Within PET-OMAD-S (machine-learned potential), Bi_Nb in niobium(II) sulfide in P3m1 (1 in every 18 substituted) is found to have a substitution energy E_sub of 4.09 eV.
A neutral P vacancy in NaAlPH in P63mc (72-atom cell) was studied in DFT-HSE06, where its maximum local spin moment equals 0.060 Bohr magnetons.
Within DFT-PBEsol, LaP5Y4 in Immm is found to have a bulk modulus B_0 of 88 GPa.
zirconium(IV) selenide in C2/m was studied in DFT-PBEsol, where its bulk modulus B_0 equals 87 GPa.
Within DFT-r2SCAN, N5Sc6 in C2/m is found to have a bulk modulus B_0 of 175 GPa.
Within DFT-PBEsol, ordered Li3Ta0.5Nb0.5O4 in Pm is found to have a V/N of 11.1 Å^3/atom.
Within DFT-r2SCAN, neutral Zn_Na in ordered K1.5Na0.5ZnSn in Pm (simulation box of 32 atoms) is found to have a calculated largest energy gap near the Fermi level of 0.218 eV and a calculated energy separation between the highest filled and lowest empty states of 0.000 eV.
The (001) surface of Au4La in I4/mmm (t_film = 4.8 Å) was studied in DFT-HSE06 (remark: doubtful: it includes the strain energy of another functional's geometry), where its γ_surf equals 0.83 J m-2.
Within PET-OMat-S (machine-learned potential), Al5CdMn in Ama2 is found to have a V/N of 16.4 Å^3/atom.
Within PET-MAD-S 1.6 (machine-learned potential), Pd2CuAl3 in P4/mmm (remark: without LO-TO splitting) is found to have a maximum zone-center phonon frequency (no LO-TO splitting) of 335 cm-1.
Neutral Ga_i in AlGa5Y in P4/mmm (simulation box of 28 atoms) was studied in DFT-r2SCAN, where its largest atomic shift in the host crystal equals 0.800 Å.
Cs2ZnSnTeSe3 in Cm was studied in WC (remark: doubtful: it includes the strain energy of another functional's geometry), where its enthalpy of formation equals -0.76 eV per atom.
Within r2SCAN+SOC, AuLi2Sn3Sr3 in R32 is found to have an average DOS within approximately ±0.4 eV of the Fermi level of 0.293 states/eV per atom.
Within DFT-r2SCAN, Ag substituting for Cd in CdSe in Fm-3m (1 in 16) is found to have a substitution energy E_sub of 1.49 eV.
Within DFT-r2SCAN, the (10-10) surface of CaHgSn in P63mc (t_film = 4.2 Å) is found to have a calculated band gap of 0.00 eV.
Within HSEsol, Sr3Ag3Zn8 in C2/m is found to have an average DOS within approximately ±0.4 eV of the Fermi level of 0.395 states/eV per atom.
A neutral Ti-on-V antisite in TiVAl2 in I4/mmm (36-atom cell) was studied in DFT-HSE06, where its average DOS within approximately ±0.4 eV of the Fermi level equals 0.453 states/eV per atom.
Rh_Ni in wolframite-type nickel(II) molybdate in P2/c (1 in every 4 substituted) was studied in AM05 (remark: not the ground state), where its net spin magnetization integrated over the cell equals 5 Bohr magnetons and its maximum local spin moment equals 1.352 Bohr magnetons.
Within MACE-MPA-0 (machine-learned potential), the (11-20) surface of Fe2NiPt in R-3m (t_film = 7.8 Å) is found to have a γ_surf of 2.04 J m-2.
Within MACE-MPA-0 (machine-learned potential), CoFeGa4Ru2 in I4mm is found to have a highest Γ-point phonon frequency of the simulation cell of 235.8 cm-1 and a formation energy referenced to the P4/mmm phases of FeCo3Ga4 and FeRu3Ga4 of 6.116 meV/atom.
In2LaRh in Cmcm was studied in DFT-r2SCAN, where its average DOS within approximately ±0.2 eV of the Fermi level equals 0.402 states/eV per atom.
N_O (1-fold site) in MoO5P in P4/n (dopant: N, 10%) was studied in rSCAN, where its net spin magnetization integrated over the cell equals 1 Bohr magnetons and its maximum local spin moment equals 0.372 Bohr magnetons.
The (001) surface of NbSiV in Pnma (t_film = 7.9 Å) was studied in HSEsol (remark: doubtful: it includes the strain energy of another functional's geometry), where its γ_surf equals 3.27 J m-2.
Within DFT-r2SCAN, Bi_Ti (site 2 of 2) in Ni3Ti-type Pt3Ti (1 in every 12 substituted) is found to have a substitution energy E_sub of 3.98 eV.
The (10-10) surface of Ga2LaNi2Sc in P-3m1 (t_film = 7.4 Å) was studied in DFT-r2SCAN (remark: doubtful: the cells may differ in a second way, such as a distortion that only some of them made, so their differences needn't come from the stated change), where its average DOS within approximately ±0.2 eV of the Fermi level equals 0.590 states/eV per atom.
Neutral Va_La in AlGe3La2Pt4 in P-4m2 (30-atom simulation cell, with respect to the elemental phases) was studied in DFT-r2SCAN, where its E_form equals 4.55 eV.
Within DFT-r2SCAN, Cl4F2K2Ru in C2/m is found to have a calculated largest energy gap near the Fermi level of 0.771 eV and a calculated energy separation between the highest filled and lowest empty states of 0.771 eV.
The (100) surface of Al8W3 in C2/m (t_film = 4.5 Å) was studied in DFT-r2SCAN, where its γ_surf equals 2.25 J m-2.
Neutral Zr_Ni in Ge2NiZr in P4/nmm (simulation box of 32 atoms) was studied in DFT-HSE06, where its average DOS within approximately ±0.4 eV of the Fermi level equals 0.394 states/eV per atom.
A neutral Sc-on-Ni antisite in Sc2NiZn3 in R-3m (24-atom cell, from the pure elements) was studied in DFT-r2SCAN, where its E_form equals 1.08 eV.
Re substituting for In in orthorhombic LaInO3 in Pnma (25% Re) was studied in AM05, where its net spin magnetization integrated over the cell equals 2 Bohr magnetons and its maximum local spin moment equals 1.552 Bohr magnetons.
Within PBEsol+DMFT, Ni3Rb2S4 in Fmmm is found to have a largest persistent d-electron local moment in the paramagnet of 0.025 Bohr magnetons and a largest instantaneous d-shell moment m_inst of 0.958 Bohr magnetons.